DFT results

formula & symmetry & case & measured & functional & calculated bandgap [eV] \\
\hline
YSe2 & P4/nmm & - & - & WC & 0.0 \\
PbSn$_3$Lu$_4$O$_{14}$ & R-3m, #166 & - & - & HSE06 & 3.6 \\
C$_{26}$H$_{20}$N$_2$O$_4$Te$_4$ & C2/c, #15 & - & - & rev-vdW-DF2 & 0.7 \\
Co$_3$MnHf$_2$ & R-3m, #166 & (0001)-plane biaxial strain: -1.5% & - & PBEsol+SOC & 0.0 \\
LiYO$_2$ & P6$_3$/mmc, #194 & - & - & HSE06 & 4.9 \\
pseudobrookite Ti$_2$MgO$_5$ & - & +1.6% equibiaxial strain in (010), other strain components zero & unstrained Ti2MgO5 (Cmcm): band gap = 3.6 eV (298 K) & MS2 & 3.2 \\
LaAgTiO4 & P4/nmm & at 9 GPa & - & PBEsol & 1.8 \\
Ni2RhAl3 & P3m1 & - & - & HSE03 & 0.0 \\